Mg1 Mn2 Ti1 (P4/mmm, no. 123); TM (remark: doubtful); magnetic moment per atom: 0.93 μB/atom
Br6 Cs1 Os1 (R-3m, no. 166); vdW-DF2; magnetic moment per atom: 0.38 μB/atom
MnNi5Fe2 (I4/mmm), -3% biaxial strain in the (001) plane; DFT-r2SCAN; magnetic moment per atom: 1.52 μB/atom
C14H24N2NiO15P4 (C2/c), at 1.5 GPa; PBEsol+SOC; magnetic moment per atom: 0.03 μB/atom
MnRuBr6 (C2/m); DFT (LDA); magnetic moment per atom: 0.74 μB/atom
Cr1 N7 Ti5 Zr1 (R3m, no. 160); AM05; magnetic moment per atom: 0.15 μB/atom
Ba2 Cr2 Cu2 S5 Te1 (Pm, no. 6); HSEsol; magnetic moment per atom: 0.50 μB/atom
Ag2 Cu1 Fe1 O4 (P2/m, no. 10), +6.75% shear strain between [010] and [001]; r2SCAN-L; magnetic moment per atom: 0.24 μB/atom
As1 C2 Ga1 Mn4 (P-6m2, no. 187), at 4.5 GPa; SCAN; magnetic moment per atom: 1.07 μB/atom
KFeO6Cl (P312), at 5 GPa; vdW-DF-C09; magnetic moment per atom: 0.22 μB/atom
Cr2 Pd1 Se6 (P-31m, no. 162), at 2 GPa; MS-B86bl; magnetic moment per atom: 0.53 μB/atom
Co2Ga2S5 (P63/mmc), on the lattice of Fe2Ga2S5; rev-vdW-DF2; magnetic moment per atom: 0.16 μB/atom